Calculated properties

ωB97M-V/SMD//B3LYP-D4 predicts that the aqueous cleavage of the Si-O bond of SiF3-OSi(OH)3 (a cluster model of SiO2) by HF (1 further explicit water, etchant at 1 mol/L, associative path) (remark: this method missed its lab check; no saddle was found, so a constrained structure stands in for it) has an electronic energy of the third transition state relative to the separated reactants (Si-O breaks) of -4.9 kJ/mol.